Q: What does rev-vdW-DF2//r²SCAN+rVV10 give for the reaction PH3(g) → PH2* + H* (dissociative adsorption) at the two atoms of one dimer (bare Si and bare Si) on clean Si(001)-(2×1) with one subsurface P atom just below the reaction site (surface cell area 2.36 nm²) (remark: not checked against measurements; the adsorbed state is at another site)?
A: The E_ads of the unreacted molecule (negative = bound) is -1.12 eV.

Task: estimate the scalar-relativistic Hartree-Fock result for an isolated system of one neutral phosphorus atom and one neutral molybdenum atom (lowest state identified, atoms colliding head-on, vs. initial relative kinetic energy) (remark: not checked against measurements).
Answer: turning-point distance for a collision energy of 1000 eV 0.530 Å and turning-point distance for a collision energy of 3000 eV 0.3586 Å

Q: What does scalar-relativistic Hartree-Fock give for an isolated system of one neutral zinc atom and one neutral thallium atom (lowest state identified, atoms colliding head-on, vs. initial relative kinetic energy) (remark: not checked against measurements)?
A: The turning-point distance for a collision energy of 300 eV is 0.917 Å, the turning-point distance for a collision energy of 1000 eV is 0.675 Å and the turning-point distance for a collision energy of 3000 eV is 0.4976 Å.

Task: estimate the r²SCAN+rVV10 result for the reaction Al-O + HF → Al-F + H-O of one molecule with one Al-O bond in HfAl2O5 glass (before exposure to the molecule, at a single typical 1.74 Å bond, target Al 4-fold coordinated by O, leaving O 3-fold by Al at 111° and 133° to the bond) (remark: a learned potential made the glass).
Answer: net Bader charge of the aluminum atom under attack 2.49 e and Bader effective charge of the departing O atom -1.66 e

Task: estimate the transition-state theory on PBEsol result for a single Rh adatom on Rh(111) with 1.5% in-plane biaxial tension (remark: not checked against measurements; functionals disagree on its spin).
Answer: per-path rate constant for hopping in the lowest-barrier direction at 25 °C 1.3e+09 s⁻¹, per-path rate constant for hopping in the lowest-barrier direction at 100 °C 6e+09 s⁻¹, per-path rate constant for hopping in the lowest-barrier direction at 250 °C 3.5e+10 s⁻¹ and per-path rate constant for hopping in the lowest-barrier direction at 400 °C 9.1e+10 s⁻¹

Task: estimate the PW6B95-D3(BJ)//ωB97X-D3(BJ) result for the reactant adduct in the vapor-phase protolysis step ZrCl4 + N2H4 → Zr(NH2NH)Cl3 + HCl (S = 0) (remark: not checked against measurements).
Answer: H − H(separated reactants) at 298 K -105.8 kJ mol⁻¹

Q: What does scalar-relativistic PBE0 give for an isolated system of one neutral sodium atom and one neutral barium atom (state: lowest found, energy reference: free atoms) (remark: not checked against measurements)?
A: The pair potential V(r) at r = 0.5 Å is 1150.7 eV, the pair potential V(r) at r = 0.6 Å is 682.2 eV, the pair potential V(r) at r = 0.7 Å is 419.2 eV, the pair potential V(r) at r = 0.8 Å is 258.7 eV, the pair potential V(r) at r = 0.9 Å is 164.2 eV and the pair potential V(r) at r = 1 Å is 108.7 eV.

Task: estimate the DFT-r2SCAN result for an Al–F defect pair (Al_Ga–F_O) in IGZO (P2/m) (Ga/Zn order: rows, defect charge: +1, site: O, coordination: 1 × Ga at 1.94 Å, 3 × In at 2.21–2.23 Å) (remark: such values missed their lab check, which had only other elements).
Answer: initial-state contribution to the In 3d XPS binding-energy shift from the pristine crystal, averaged over 3 atoms 3.1 Å from the defect centre 0.55 eV, Ga 2p binding energy shift relative to defect-free bulk in the initial-state approximation (single atom 3.4 Å from the defect centre) 0.27 eV, Ga 2p binding energy shift relative to defect-free bulk in the initial-state approximation (single atom 3.8 Å from the defect centre) 0.39 eV and initial-state contribution to the Zn 2p XPS binding-energy shift from the pristine crystal, averaged over 2 atoms 3.9 Å from the defect centre 0.38 eV

Task: estimate the transition-state theory on HSE06-D3(BJ)//r²SCAN+rVV10 result for tris(acetylacetonato)ruthenium adsorbed on a full inhibitor layer of acetic acid (bound by AcOH + OH* → C2H3O2* + H2O; 0.7 per nm²) on methylated amorphous SiO2 as a model for SiOCH, with 2.8 Si–CH3 nm⁻² and 1.4 OH nm⁻² (10 Pa gas pressure, 1.45 nm² cell) (remark: not checked against measurements; crowded by its periodic images; one patch of a glass that a learned potential made; the slab may have a lower form; with estimated vibrations).
Answer: base-10 logarithm of the equilibrium fractional coverage of the intact adsorbate at 250 °C, without reactions -4.9

Q: What does DFT-HSE06 give for a Si dangling bond (backed by three O) with added SH near the interface of SiO2 on Si(001) (3.1 Å from interface 1 on the amorphous SiO2 side) (remark: one site in one model; the site was built around H, so may be tight; a lower structure may be missing; not checked against measurements)?
A: The free-radical SH binding energy (positive for binding), total charge 0 unchanged is 4.11 eV, the binding energy (positive if bound) relative to a free SH radical (Fermi level at the VBM of Si) is 3.86 eV, the binding energy (positive if bound) relative to a free SH radical (Fermi level at mid-gap of Si) is 4.11 eV and the binding energy (positive if bound) relative to a free SH radical (Fermi level at the CBM of Si) is 4.11 eV.

Q: What does r²SCAN molecular dynamics give for one impact of a neutral 25 eV Ar atom on uncovered (-111) face of HfO2 in the monoclinic phase (incident along the normal, aimed at a point 0.1 Å from the highest atom, which is O, on a line that passes 0.10 Å from O at the top and 1.82 Å from Hf 0.9 Å below the top, slab at 0 K) (remark: not checked against measurements; one trajectory, not a mean)?
A: The number of the slab's bonds left broken (between the atoms that remain, after relaxing) is 2 and the number of new bonds in the slab (between the atoms that remain, after relaxing) is 4.

Task: estimate the rev-vdW-DF2//r²SCAN+rVV10 result for the reaction N-H* + MoO2Cl2 → N-MoO2Cl* + HCl at a full inhibitor layer of benzoic acid (bound by PhCOOH + NH2* → C7H5O2* + NH3; 4.3 per nm²) on a-Si3N4 surface bearing 4.3 NH2 groups and 4.3 NH groups per nm² (1.16 nm² surface unit cell) (remark: not checked against measurements; an unconfirmed saddle; its edge-sharing tetrahedra may be unusually reactive; one patch of a glass that a learned potential made; the slab has a lower form).
Answer: transition-state energy referenced to the reactants at infinite separation 2.12 eV and activation energy E_a referenced to the adsorbed state 2.46 eV

Q: What does HSE06 on r²SCAN geometries give for an H atom (of a hydroxyl; nearest O at 1.006 and 1.67 Å; its O has Zn at 1.97 Å (which has 4 O), Zn at 2.07 Å (4 O), Zn at 2.15 Å (4 O)) at interstitial H (charge +1; as a hydroxyl; nearest metals Zn at 2.4 Å, Zn at 2.5 Å, Zn at 2.6 Å, In at 2.7 Å and Zn at 2.8 Å) in non-crystalline In-Zn oxide of metal composition In:Zn = 1:3 (remark: such values missed their lab check, which had only other elements; a learned potential made the glass; includes a lasting rearrangement of the glass)?
A: The ²H C_Q is 0.181 MHz and the quadrupolar asymmetry parameter η_Q is 0.07.

Task: estimate the rev-vdW-DF2//r²SCAN+rVV10 result for the reaction C6H6 → C6H5* + H* (by C-H scission, with the H going to the surface's N) on pristine (100) surface of TiN (1.16 nm² surface unit cell) (remark: not checked against measurements; its electronic state is in doubt).
Answer: E(adsorbed products) − E(separated reactants) 0.77 eV

Q: What does transition-state theory on ωB97M-V//r²SCAN+rVV10 give for the reaction Cl* + SiH4 → H* + SiH3Cl on Si(100)-(2×1) with Cl-Si-Si-Cl surface dimers (one Cl per dimer atom) (10 Pa gas pressure, 1.18 nm² cell) (remark: r2SCAN+rVV10 missed its lab check on sticking probabilities)?
A: The log10 of the net turnover frequency in s⁻¹ at 150 °C, neglecting competing reactions is -16.9, the log10 of the net turnover frequency in s⁻¹ at 250 °C, neglecting competing reactions is -13.3, the log10 of the net turnover frequency in s⁻¹ at 350 °C, neglecting competing reactions is -10.9 and the log10 of the net turnover frequency in s⁻¹ at 450 °C, neglecting competing reactions is -9.1.

Q: What does HISS give for V_O–S complex near the a-Al2O3/a-InGaZnO4 interface (0.2 Å from interface 1 on the amorphous InGaZnO4 side) (remark: one site in one model; a metastable level in HSE06; the same calculation in HSE06 missed its lab check)?
A: The +3/+2 CTL referenced to the VBM of amorphous InGaZnO4 is 1.75 eV and the +1/0 CTL referenced to the VBM of amorphous InGaZnO4 is 2.02 eV.